Crystal & System & Theory & Remark & Result \\
\hline
shorted FeCAP made of (001)-oriented Pca21 ZrO2 and (111)-oriented, titanium-terminated TiN electrodes & 8 cation planes thick, rock-salt TiN strained to fit the film, abrupt single-domain model, polarization counted from cubic fluorite, with 1 O removed for each outermost cation at its top interface, at the bottom electrode & LDA on r2SCAN+rVV10 geometries & the same calculation in r2SCAN+rVV10 missed its lab check; a band edge is near the Fermi level in r2SCAN+rVV10, so carriers may spill into the film; electrons in the film probably pin an interface's barrier; includes any change in the interface's bonding & change in electron barrier height on polarisation reversal (pointing away from the electrode minus towards it) 0.45 eV \\
Mo(110)/wz-Al0.67Sc0.33N(0001)/Mo(110) heterostructure under short-circuit conditions & 8 cation planes thick, ordered alloy with zigzag chains of the rarer cation, bcc Mo strained to fit the film, abrupt single-domain model, with Al in place of the metal of the electrode's first plane at its top interface, at the bottom electrode & PBEsol with a finer k-mesh on r2SCAN+rVV10 geometries & the same calculation in r2SCAN+rVV10 missed its lab check; an electrode reconstructed; includes any change in the interface's bonding & change in electron barrier height on polarisation reversal (pointing away from the electrode minus towards it) -0.39 eV \\
Ag(111)/wz-Ga0.67Sc0.33N(0001)/Ag(111) heterostructure under short-circuit conditions & 8 cation layers thick, ordered alloy with minority cations in zigzag chains, fcc Ag strained to match the film, abrupt interfaces, single domain & PBEsol on r2SCAN+rVV10 geometries & the same calculation in r2SCAN+rVV10 missed its lab check; includes any change in the interface's bonding & change in electron barrier height on polarisation reversal (pointing away from the electrode minus towards it) 0.71 eV \\
(0001)-oriented wurtzite-type Zn0.67Mg0.33O between Zr-terminated ZrB2(0001) electrodes at zero bias & 8 cation monolayers (ML), ordered zigzag-chain arrangement of the rarer cation, AlB2-type ZrB2 lattice-matched to the film by strain, one domain & PBEsol with a finer k-mesh on r2SCAN+rVV10 geometries & the same calculation in r2SCAN+rVV10 missed its lab check; an interface reacted; sensitive to the k-mesh; carriers spilled into the film in r2SCAN+rVV10, so barriers and fields reflect a pinned band edge, not the interface; includes any change in the interface's bonding & change in electron barrier height on polarisation reversal (pointing away from the electrode minus towards it) -0.46 eV \\
ferroelectric Pca2_1 ZrO2(111) film sandwiched between Ru(0001) electrodes under short-circuit conditions & 6 cation planes thick, hcp Ru strained to fit the film, abrupt single-domain model, polarization counted from cubic fluorite, with 1/2 N added for each outermost cation at its top interface, at the bottom electrode & PBEsol on r2SCAN+rVV10 geometries & the same calculation in r2SCAN+rVV10 missed its lab check; includes any change in the interface's bonding & change in electron barrier height on polarisation reversal (pointing away from the electrode minus towards it) -0.17 eV \\
shorted FeCAP made of (001)-oriented Pca21 Hf0.5Zr0.5O2 and (111)-oriented, titanium-terminated TiN electrodes & 8 cation planes thick, ordered alloy, rock-salt TiN strained to fit the film, abrupt single-domain model, polarization counted from cubic fluorite, with Nb in place of all the outermost cations and 1/2 O added for each outermost cation at its top interface, at the top electrode & LDA on r2SCAN+rVV10 geometries & the same calculation in r2SCAN+rVV10 missed its lab check; includes any change in the interface's bonding & change in electron barrier height on polarisation reversal (pointing away from the electrode minus towards it) 0.31 eV \\
short-circuited V/o-HfO2/V heterostructure (polar Pca2_1 phase, all layers (111)-oriented) & 6-cation-layer film, bcc-V strained to the film lattice, abrupt monodomain model, polarization referenced to the cubic fluorite phase & PBEsol on r2SCAN+rVV10 geometries & the same calculation in r2SCAN+rVV10 missed its lab check; an electrode reconstructed; includes any change in the interface's bonding & change in electron barrier height on polarisation reversal (pointing away from the electrode minus towards it) -0.15 eV \\
short-circuited Ir/o-Hf0.5Zr0.5O2/Ir heterostructure (polar Pca2_1 phase, all layers (111)-oriented) & 6 cation planes thick, ordered alloy, fcc Ir strained to fit the film, abrupt single-domain model, polarization counted from cubic fluorite, with 1/2 H added for each outermost cation at its top interface, at the bottom electrode & RPBE on r2SCAN+rVV10 geometries & the same calculation in r2SCAN+rVV10 missed its lab check; includes any change in the interface's bonding & change in electron barrier height on polarisation reversal (pointing away from the electrode minus towards it) -0.17 eV \\
wurtzite-type ZnO(0001) layer contacted on both sides by grounded CoAl(110) electrodes & 8 cation planes thick, CsCl-type CoAl strained to fit the film, single domain & r2SCAN+rVV10 & this method missed its lab check; an interface reacted; carriers spilled into the film in r2SCAN+rVV10, so barriers and fields reflect a pinned band edge, not the interface; includes any change in the interface's bonding & change in electron barrier height on polarisation reversal (pointing away from the electrode minus towards it) -1.20 eV; effective interfacial screening length -0.058 Å \\
a shorted capacitor of wurtzite AlN (0001) between Ti-ended TiN(111) electrodes & 8 cation planes thick, rock-salt TiN strained to fit the film, abrupt single-domain model, with 1 N added for each outermost cation at its top interface, at the bottom electrode & RPBE on r2SCAN+rVV10 geometries & the same calculation in r2SCAN+rVV10 missed its lab check; an electrode reconstructed; includes any change in the interface's bonding & change in electron barrier height on polarisation reversal (pointing away from the electrode minus towards it) -0.41 eV \\
a shorted capacitor of polar (Pca21) HfO2 (001) between W(110) electrodes & 8 cation planes thick, bcc W strained to fit the film, abrupt single-domain model, polarization counted from cubic fluorite, with 1/2 O added and 1/2 H added for each outermost cation at its top interface, at the bottom electrode & PBEsol on r2SCAN+rVV10 geometries & the same calculation in r2SCAN+rVV10 missed its lab check; includes any change in the interface's bonding & change in electron barrier height on polarisation reversal (pointing away from the electrode minus towards it) -0.50 eV \\
T-phase (P4mm) PbTiO3 (001) layer between two grounded Cr (001) contacts & 16 cation planes thick, ending in TiO2 below and PbO above, bcc Cr strained to fit the film, abrupt single-domain model, at the top electrode & PBEsol on r2SCAN+rVV10 geometries & the same calculation in r2SCAN+rVV10 missed its lab check; carriers spilled into the film in r2SCAN+rVV10, so barriers and fields reflect a pinned band edge, not the interface; sensitive to the k-mesh; includes any change in the interface's bonding & change in electron barrier height on polarisation reversal (pointing away from the electrode minus towards it) 0.02 eV \\
shorted FeCAP made of (001)-oriented Pca21 Hf0.5Zr0.5O2 and (100)-oriented, oxygen-terminated RuO2 electrodes & 8 cation planes thick, ordered alloy, rutile RuO2 strained to fit the film, abrupt single-domain model, polarization counted from cubic fluorite, with 1 O removed for each outermost cation at its top interface, at the top electrode & spin-polarized r2SCAN+rVV10 on geometries relaxed without spin & the same calculation in r2SCAN+rVV10 missed its lab check; an electrode reconstructed; sensitive to spin; includes any change in the interface's bonding & change in electron barrier height on polarisation reversal (pointing away from the electrode minus towards it) -0.15 eV \\
shorted TiN/PbZr0.5Ti0.5O3/TiN ferroelectric capacitor (tetragonal P4mm film, all layers (001)-oriented) & 17 cation planes thick, ending in (Zr,Ti)O2, ordered alloy, rock-salt TiN strained to fit the film, abrupt single-domain model & RPBE on r2SCAN+rVV10 geometries & the same calculation in r2SCAN+rVV10 missed its lab check; the electrode is strained by up to 5.5%; carriers spilled into the film in r2SCAN+rVV10, so barriers and fields reflect a pinned band edge, not the interface; includes any change in the interface's bonding & change in electron barrier height on polarisation reversal (pointing away from the electrode minus towards it) 0.54 eV \\
short-circuited metal-ferroelectric-metal capacitor with (001)-oriented Pca21 ZrO2 and CoAl(110) electrodes & 8-cation-layer monodomain film, abrupt interfaces, CsCl-type CoAl electrodes strained to match, cubic fluorite as the polarization reference & PBEsol on r2SCAN+rVV10 geometries & the same calculation in r2SCAN+rVV10 missed its lab check; the electrode is strained by up to 6.5%; sensitive to spin; includes any change in the interface's bonding & change in electron barrier height on polarisation reversal (pointing away from the electrode minus towards it) -1.05 eV \\
short-circuited Pt/o-Hf0.5Zr0.5O2/Pt heterostructure (polar Pca2_1 phase, all layers (111)-oriented) & 6 cation planes thick, ordered alloy, fcc Pt strained to fit the film, abrupt single-domain model, polarization counted from cubic fluorite, with Ta in place of all the outermost cations and 1/2 O added for each outermost cation at its top interface, at the top electrode & PBEsol on r2SCAN+rVV10 geometries & the same calculation in r2SCAN+rVV10 missed its lab check; an electrode reconstructed; includes any change in the interface's bonding & change in electron barrier height on polarisation reversal (pointing away from the electrode minus towards it) -0.19 eV \\
a shorted capacitor of polar (Pca21) Hf0.5Zr0.5O2 (001) between RuAl(110) electrodes & 8 cation planes thick, ordered alloy, CsCl-type RuAl strained to fit the film, abrupt single-domain model, polarization counted from cubic fluorite, with 1/2 O added and 1/2 H added for each outermost cation at its top interface, at the bottom electrode & PBEsol with a finer k-mesh on r2SCAN+rVV10 geometries & the same calculation in r2SCAN+rVV10 missed its lab check; includes any change in the interface's bonding & change in electron barrier height on polarisation reversal (pointing away from the electrode minus towards it) -0.07 eV \\
ferroelectric Pca2_1 Hf0.5Zr0.5O2(001) film sandwiched between Mo(110) electrodes under short-circuit conditions & 8 cation planes thick, ordered alloy, bcc Mo strained to fit the film, abrupt single-domain model, polarization counted from cubic fluorite, with 1/6 O removed for each outermost cation at its top interface, at the top electrode & LDA on r2SCAN+rVV10 geometries & the same calculation in r2SCAN+rVV10 missed its lab check; includes any change in the interface's bonding & change in electron barrier height on polarisation reversal (pointing away from the electrode minus towards it) 0.00 eV \\
short-circuited metal-ferroelectric-metal capacitor with (001)-oriented Pca21 ZrO2 and NiAl(110) electrodes & 8-cation-layer monodomain film, abrupt interfaces, CsCl-type NiAl electrodes strained to match, cubic fluorite as the polarization reference & PBEsol on r2SCAN+rVV10 geometries & the same calculation in r2SCAN+rVV10 missed its lab check; the electrode is strained by up to 7.8%; an electrode reconstructed; includes any change in the interface's bonding & change in electron barrier height on polarisation reversal (pointing away from the electrode minus towards it) 0.20 eV \\
a shorted capacitor of polar (Pca21) Hf0.5Zr0.5O2 (001) between Si-ended CoSi2(001) electrodes & 8 cation planes thick, ordered alloy, fluorite-type CoSi2 strained to fit the film, abrupt single-domain model, polarization counted from cubic fluorite, with 1/2 O added and 1/2 H added for each outermost cation at its top interface, at the bottom electrode & RPBE on r2SCAN+rVV10 geometries & the same calculation in r2SCAN+rVV10 missed its lab check; the electrode is strained by up to 5.1%; an electrode reconstructed; electrons in the film probably pin an interface's barrier; includes any change in the interface's bonding & change in electron barrier height on polarisation reversal (pointing away from the electrode minus towards it) -0.21 eV \\
short-circuited V/o-ZrO2/V heterostructure (polar Pca2_1 phase, all layers (111)-oriented) & 6-cation-layer film, bcc-V strained to the film lattice, abrupt monodomain model, polarization referenced to the cubic fluorite phase & spin-polarized r2SCAN+rVV10 on geometries relaxed without spin & the same calculation in r2SCAN+rVV10 missed its lab check; an electrode reconstructed; includes any change in the interface's bonding & change in electron barrier height on polarisation reversal (pointing away from the electrode minus towards it) -0.19 eV \\
short-circuited metal-ferroelectric-metal capacitor with (001)-oriented Pca21 Hf0.5Zr0.5O2 and TaC(110) electrodes & 8 cation monolayers, chemically ordered, rocksalt TaC epitaxially strained to the ferroelectric, atomically sharp interfaces, monodomain, P referenced to the Fm-3m fluorite phase & RPBE on r2SCAN+rVV10 geometries & the same calculation in r2SCAN+rVV10 missed its lab check; includes any change in the interface's bonding & change in electron barrier height on polarisation reversal (pointing away from the electrode minus towards it) 1.12 eV \\
shorted FeCAP made of (001)-oriented Pca21 HfO2 and (111)-oriented, nitrogen-terminated ZrN electrodes & single-domain slab with 8 cation planes, rock-salt-structured ZrN strained to match it, abrupt contacts, P = 0 for cubic fluorite & PBEsol with a finer k-mesh on r2SCAN+rVV10 geometries & the same calculation in r2SCAN+rVV10 missed its lab check; the electrode is strained by up to 6.9%; an electrode reconstructed; includes any change in the interface's bonding & change in electron barrier height on polarisation reversal (pointing away from the electrode minus towards it) -1.45 eV \\
short-circuited metal-ferroelectric-metal capacitor with (001)-oriented Pca21 HfO2 and RuAl(110) electrodes & 8-cation-layer monodomain film, abrupt interfaces, CsCl-type RuAl electrodes strained to match, cubic fluorite as the polarization reference & RPBE on r2SCAN+rVV10 geometries & the same calculation in r2SCAN+rVV10 missed its lab check; includes any change in the interface's bonding & change in electron barrier height on polarisation reversal (pointing away from the electrode minus towards it) -0.64 eV \\